formula & symmetry & theory & remark & highest zone-center phonon frequency [cm⁻¹] \\
\hline
tetragonal GaAl$_4$N$_5$ & I$\bar{4}$ & GGA-PBEsol & without LO-TO splitting & 717 \\
tetragonal Ta$_3$Mo$_4$Cr & P4/mmm & SevenNet-0 (machine-learned potential) & without LO-TO splitting & 178 \\
monoclinic HfWS$_4$ & P2$_1$ & PET-MAD-S 1.6 (machine-learned potential) & without LO-TO splitting & 422 \\
rhombohedral BaCaBiBr & R$\bar{3}$m & GGA-PBEsol & without LO-TO splitting & 169 \\
monoclinic InGaS$_2$Se & Cm & PET-OMat-S+D3(BJ) (machine-learned potential) & without LO-TO splitting & 319 \\
TaVSi & P4/nmm & PET-OMat-S (machine-learned potential) & without LO-TO splitting & 424 \\
tetragonal Ta$_3$W$_4$ & I4/mmm & GGA-PBEsol & without LO-TO splitting & 208 \\
cubic TiNb$_2$Sn & F$\bar{4}$3m & GGA-PBEsol & without LO-TO splitting & 242 \\